Simulation summary

With rev-vdW-DF2, we obtain for a single O atom adsorbed on clean RuO2(110) a nearest-neighbor Ru distance at the lowest-energy site of 1.71 angstrom, a height above the topmost atom of the clean surface at the most stable adsorption site of 0.69 angstrom, a Bader charge at the most stable site of -0.55 e and an abs(μ_spin) on the adatom (Hirshfeld, lowest site) of 0.05 Bohr magnetons. With PBEsol, we obtain for a single chlorine atom on the (10-10) face of ruthenium a d_min(adatom–Ru) at the saddle point of the lowest-energy hopping path of 2.37 angstrom, an adatom z coordinate at the saddle point of the easiest hop, with the clean surface's topmost atom at z = 0 of 1.55 angstrom, a QTAIM (Bader) charge at the saddle point of the lowest-barrier hop of -0.43 e and an abs(ms) of the adatom from Hirshfeld partitioning, saddle point of the lowest-barrier hop of 0.00 Bohr magnetons.